Simulation summary

compound  space group  system  functional  work function Φ [eV]
(10-10)-oriented hexagonal Mg3Y3Pd2Au surface  P-62m, No. 189  19.3 Å slab  r²SCAN  3.2
(111)-oriented cubic Ir6Al2B surface  Fm-3m, No. 225  13.6 Å slab  rMS-RPBEl  5.3
lacunar spinel V4GeSe8  F-43m  (001) surface, 5.0 Å film  BLYP  4.5
(10-10)-oriented hexagonal YPt2Ge surface  P6_3/mmc, No. 194  15.0 Å slab  r²SCAN  3.7
(100)-oriented tetragonal ScNi2P2 surface  I4/mmm, No. 139  7.4 Å slab  r²SCAN  4.3
(110)-oriented tetragonal Ti2Ag5 surface  I4/mmm, No. 139  6.1 Å slab  r²SCAN+rVV10  4.2
(11-20)-oriented rhombohedral YNi4Ga2Al surface  R-3m, No. 166  10.0 Å slab  HSE06  4.3
BaIrAs2  -  (001)-cut slab, around 11 Å in thickness, indices relative to the ordered structure's axes, outermost Ir exchanged for Co  HSE06  3.4